First-principles data

compound  symmetry  system  theory  remark  result
GeS2 (amorphous)  -  reaction S-S + HF → S-F + H-S of one molecule with one S-S bond, at one 2.02 Å bond picked for a low product and as typical, with the attacked S bonded to 1 S and 1 Ge, and the leaving S to 1 S and 1 Ge at an angle of 105° to the bond, before the molecule comes  r²SCAN+rVV10  a learned potential made the glass  Bader atomic charge Q of the attacked sulfur centre -0.28 e; AIM charge on the departing sulfur atom -0.29 e
gas-phase dissociative electron attachment e⁻ + StBu → (CH3)2CS + CH3⁻  -  parent molecule: tert-butanethiyl radical  r²SCAN-D4//ωB97X-D3(BJ)  not checked against measurements  thermodynamic energy threshold E_thr at 0 K 1.34 eV
loss of one H from SiH3OC(CF3)(CHC(CF3)(O))* to form SiH2OC(CF3)(CHC(CF3)(O))* and H* on iridium (111)  -  -  harmonic transition-state theory on rev-vdW-DF2  this method missed its lab check on barriers; the path may rise further; it probably has a faster way to split; only an estimate, as no saddle converged  log10 of the rate constant of the forward reaction in s⁻¹ at 200 °C 11.6; log10 of the rate constant of the forward reaction in s⁻¹ at 300 °C 11.8; log10 of the rate constant of the forward reaction in s⁻¹ at 400 °C 12.0; log10 of the reaction probability per incident gas molecule at 300 °C -4.5
the gas-phase oxidative addition CoCp(CO) + H2 → CoH2Cp(CO)  -  -  transition-state theory with Eckart tunneling on ωB97M-V//ωB97X-D3(BJ)  this method missed its lab check on rates; needs a change of spin, so may be far slower; overstated, as the saddle lies below the reactants; may be far slower at low pressure; a path in another spin may be far faster  singlet-channel log₁₀[k_∞(100 °C)/(cm³ molecule⁻¹ s⁻¹)] -11.7; singlet-channel log₁₀[k_∞(200 °C)/(cm³ molecule⁻¹ s⁻¹)] -12.0; singlet-channel log₁₀[k_∞(300 °C)/(cm³ molecule⁻¹ s⁻¹)] -12.2; singlet-channel log₁₀[k_∞(400 °C)/(cm³ molecule⁻¹ s⁻¹)] -12.3
α-SnO  P4/nmm  interstitial Co  DD-RSH-CAM  an unsure finite-size correction; a lower state may be missing; less sure for a partly filled d or f shell; a charge may not be stable; the host's gap may be too wide; this method missed its lab check  (2+/+) defect level above the top of the valence band 0.07 eV; (2+/+) defect level below the bottom of the conduction band 0.43 eV
the reaction cyclo[CH2CHCHCHCHCH]* → C6H6* + H* on Al-terminated RuAl(100)  -  -  optB88-vdW//rev-vdW-DF2  the same calculation in rev-vdW-DF2 missed its lab check  E_a from the adsorbed reactant 0.94 eV
individual NO molecule on an unsupported, one-atom-thick h-BN membrane perforated by removing one six-atom ring, with each of the 6 rim atoms bonded to one hydrogen atom  -  in its physisorption well  r²SCAN+rVV10  the molecule can also react with the sheet  N-O bond length in the molecule 1.158 Å; largest shift in position of a sheet atom 0.44 Å; net spin magnetic moment μ_s 1 μ_B
Al(CH3)3Cl* dissociation to Al(CH3)3* + Cl* on the (110) face of the γ phase of TiAl, Al-terminated  -  -  optB88-vdW//rev-vdW-DF2  the same calculation in rev-vdW-DF2 missed its lab check; only an estimate, as no saddle converged  E_a from the adsorbed reactant 0.42 eV
gaseous Te(CF3)  -  name: (trifluoromethyl)tellurium  B2GP-PLYP-D3(BJ)//ωB97X-D3(BJ)  not checked against measurements  VIE 9.37 eV; AIE 9.20 eV; vertical electron affinity (VEA) 2.46 eV; adiabatic electron affinity (EA_a) 2.57 eV; anion vertical detachment energy 2.68 eV
addition RuOF4(g) + H2O(g) → Ru(OH)2F4(g)  -  -  transition-state theory with Eckart tunneling on PW6B95-D3(BJ)//ωB97X-D3(BJ)  not checked against measurements; spin-contaminated; needs a change of spin, so may be far slower; may be far slower at low pressure  log10 of the high-pressure rate constant k_∞ (cm³ molecule⁻¹ s⁻¹) on the triplet potential energy surface at T = 100 °C -28.1; log10 of the high-pressure rate constant k_∞ (cm³ molecule⁻¹ s⁻¹) on the triplet potential energy surface at T = 200 °C -24.8; log10 of the high-pressure rate constant k_∞ (cm³ molecule⁻¹ s⁻¹) on the triplet potential energy surface at T = 300 °C -22.5; log10 of the high-pressure rate constant k_∞ (cm³ molecule⁻¹ s⁻¹) on the triplet potential energy surface at T = 400 °C -20.9
gas-phase dissociative electron attachment e⁻ + Ir(Me-amd)(cod) → Ir(cod) + Me-amd⁻  -  Me-amd: N,N'-dimethylacetamidinato, cod: 1,5-cyclooctadiene  PBE0-D3(BJ)//ωB97X-D3(BJ)  not checked against measurements  thermodynamic energy threshold E_thr at 0 K 3.15 eV
gas-phase dissociative ionization e⁻ + Ru(dmbd)(CO) → Ru(CO)⁺ + dmbd + 2 e⁻  -  dmbd: 2,3-dimethylbutadiene  PBE0-D3(BJ)//ωB97X-D3(BJ)  not checked against measurements  thermodynamic energy threshold E_thr at 0 K 10.25 eV
CoCl2(10-14) with one added CoCl2 unit  -  reaction Co* + pyridine(g) → Co(py)* (py = pyridine) at the added Co atom (originally bonded to 4 Cl), 1.49 nm² cell  HSE06-D3(BJ)//r²SCAN+rVV10  not checked against measurements  energy change on ligand uptake -2.09 eV
calcium-doped wurtzite Zn0.67Mg0.33O (8.33% of cation sites)  -  stress-free, one quasi-random Zn28Mg16Ca4O48 cell  r²SCAN+rVV10  -  ECN of O 3.9; average bond distance of O to its bonded neighbors 1.982 Å
gaseous MoH5  -  name: molybdenum pentahydride  ωB97M-V without VV10//ωB97X-D3(BJ)  -  permanent dipole moment (PDM) 1.18 D
step B(NH2)2(NHB(OH)2) + H2O → B(NH2)3 + B(OH)3 in aqueous medium  -  undissociated molecules at 1 mol/L in pure water, no explicit solvent  DLPNO-CCSD(T)/CBS//B3LYP-D4 plus ωB97M-V/SMD solvation  checked against only a few measurements  free energy of reaction ΔG_r (T = 25 °C) -33.6 kJ/mol